DFT results

1. surface reaction RuOF$_{4}$(ads) + BH$_{2}$(ads) → RuOF$_{3}$(ads) + BH$_{2}$F(ads) on Ru(0001): optB88-vdW//rev-vdW-DF2 (remark: this method puts whole depositions too far uphill; a bond is so stretched that an adsorbate may be little more than its pieces) reaction energy (each species adsorbed separately) -1.33 eV
2. clean Cu(111), reaction Hf(NEtMe)4 → C12H31HfN4* + H* (by C-H scission; Hf(NEtMe)4 = tetrakis(ethylmethylamido)hafnium) at a full inhibitor layer of 3-hexyne (bound by hexyne → C6H9* + ½ H2; 2.7 per nm²), less one molecule per cell,, 1.48 nm² surface unit cell: r²SCAN+rVV10 (remark: not checked against measurements; a product has no bond to the surface, and might desorb; the inhibitors move aside, over an unknown barrier) reaction energy (from the separated reactants to the adsorbed products) 0.04 eV
3. CH3C(C)N(ads) → CH3CC(ads) + N(ads) on the Mo(321) surface: rev-vdW-DF2 (remark: not checked against measurements) reaction energy (each species adsorbed separately) -0.82 eV
4. elementary step CH$_{3}$OH* → CH$_{2}$OH* + H* at the Al/Co-terminated (110) surface of CoAl: RPBE//rev-vdW-DF2 (remark: not checked against measurements) reaction energy (each species adsorbed separately) -0.09 eV
5. amorphous SiO2 with 4.1 OH per nm², reaction O-H* + MoCp2H2 → O-MoH2(C5H5)* + CpH (MoCp2H2 = bis(cyclopentadienyl)dihydridomolybdenum), 1.45 nm² cell: r²SCAN+rVV10 (remark: not checked against measurements; one patch of a glass that a learned potential made; the reference surface relaxed to a lower form; the slab has a lower form) reaction energy (from the separated reactants to the adsorbed products) -0.47 eV, reaction energy (from the separated reactants to the separated products) 1.22 eV, desorption energy of the gaseous product 1.69 eV
6. β-Si3N4(0001) with 6.0 OH and 6.0 NH per nm², reaction N-H* + MoOF4 → N-MoOF3* + HF, 1.50 nm² cell: optB88-vdW//r²SCAN+rVV10 (remark: not checked against measurements; the gaseous product is hardly bound there; the slab has a lower form) reaction energy (from the separated reactants to the adsorbed products) 0.97 eV
7. the reaction Ir(MeCp)(cod)* → Ir(cyclo[C(CH2)CHCHCHCH])(cod)* + H* on Ir(111), cod: 1,5-cyclooctadiene: r²SCAN+rVV10//rev-vdW-DF2 (remark: this method puts whole depositions too far uphill) reaction energy (each species adsorbed separately) -3.22 eV
8. the reaction CCNH2* → CCNH* + H* on Ni/Si-terminated NiSi(111): optB88-vdW//rev-vdW-DF2 (remark: not checked against measurements) reaction energy (each species adsorbed separately) -0.48 eV
9. amorphous HfO2 with 6.7 OH per nm², reaction O-H* + Hf(NMe2)4 → O-Hf(NMe2)3* + HNMe2 (Hf(NMe2)4 = tetrakis(dimethylamido)hafnium) at a full inhibitor layer of hexafluoroacetylacetone (enol) (bound by Hhfac + OH* → C5HO2F6* + H2O; 2.5 per nm²), 1.19 nm² cell: HSE06-D3(BJ)//r²SCAN+rVV10 (remark: not checked against measurements; a surface atom is drawn up, over an unknown barrier; one patch of a glass that a learned potential made) reaction energy (from the separated reactants to the adsorbed products) 1.18 eV, reaction energy (from the separated reactants to the separated products) 0.82 eV
10. clean W(110), reaction C2H5O* + H2O → EtOH + OH* at a full inhibitor layer of ethanol (bound by EtOH → C2H5O* + ½ H2; 6.7 per nm²), 1.48 nm² surface unit cell: r²SCAN+rVV10 (remark: this method missed its lab check on layers' densities and losses; the gaseous product is hardly bound there) reaction energy (from the separated reactants to the adsorbed products) -0.59 eV
11. cyclo[CH(SiH$_{3}$)CHCHCHCH]* dissociation to (Cp)* and SiH$_{3}$* over the Si-terminated hexagonal MoSi$_{2}$(10-11) surface: RPBE//rev-vdW-DF2 (remark: not checked against measurements) reaction energy (each species adsorbed separately) 0.00 eV
12. Si(111) with one F on each top Si atom, etch step (*Si)2SiF2 + F(g) → (*Si)SiF3 + *Si• (F• breaking the Si-Si back bond; once the site has reacted with 1 F2), surface unit cell of 1.15 nm²: HSE06-D3(BJ)//r²SCAN+rVV10 with a ωB97M-V cluster correction (remark: not checked against measurements; an adsorbed atom starts beneath the surface; the path was followed in a higher electronic state) reaction energy (from the separated reactants to the product) -4.19 eV